Simulation summary

Task: estimate the HISS+SOC result for a tetragonal RuNi2Ga3(110) slab in P4/mmm (8.5 Å thin film).
Answer: work function Φ 4.93 eV

Task: estimate the DFT-r2SCAN result for a monoclinic Ba2Sr3Ca4(100) slab in C2/m (8.3 Å thin film).
Answer: work function Φ 2.56 eV

Q: What does DFT-PBEsol give for an orthorhombic Fe3Al2B2(100) slab in Cmmm (4.3 Å thin film)?
A: The work function Φ is 4.51 eV.

Q: What does DFT-PBEsol give for the (001) surface of KGa in Pnma (12.7 Å film)?
A: The work function Φ is 2.52 eV.

Task: estimate the vdW-DF-C09 result for an orthorhombic HfCoGe(001) slab in Pnma (3.6 Å thin film).
Answer: work function Φ 3.55 eV

Task: estimate the optB86b-vdW result for a hexagonal Ag3Te(10-11) slab in P63/mmc (10.6 Å thin film).
Answer: work function Φ 4.70 eV

Q: What does DFT-r2SCAN give for the (10-10) surface of Sc2SiTe in R-3m (5.7 Å film)?
A: The work function Φ is 3.33 eV.

Task: estimate the DFT-HSE06 result for a (110) slab of Li2CdSb (roughly 7 Å in thickness, outermost Cd sites occupied by Tl) (remark: doubtful).
Answer: work function Φ 3.66 eV

Task: estimate the MS0 result for a tetragonal Pd2Ag2Al(110) slab in I4/mmm (4.1 Å thin film).
Answer: work function Φ 4.54 eV

Q: What does TASK give for the (10-10) surface of HfRuGa in P-62m (6.1 Å film)?
A: The work function Φ is 4.05 eV.

Q: What does DFT-r2SCAN give for the (110) surface of BaSr4Ca8 in C2/m (15.5 Å film)?
A: The work function Φ is 2.67 eV.

Task: estimate the MS1 result for a monoclinic BiMnSe3(010) slab in P21/m (7.3 Å thin film).
Answer: work function Φ 4.50 eV

Q: What does DFT-PBEsol give for a monoclinic Ca2Pd6Sb(110) slab in C2/m (9.7 Å thin film)?
A: The work function Φ is 3.40 eV.

Q: What does HSEsol give for a tetragonal Ni6GeTe2(100) slab in I4mm (5.5 Å thin film)?
A: The work function Φ is 4.75 eV.

Task: estimate the DFT-HSE06 result for a D03 Ta3W(110) slab (6.9 Å thin film).
Answer: work function Φ 4.92 eV

Q: What does DFT-HSE06 give for a monoclinic Ti5TaN6(010) slab in C2/m (9.0 Å thin film)?
A: The work function Φ is 2.83 eV.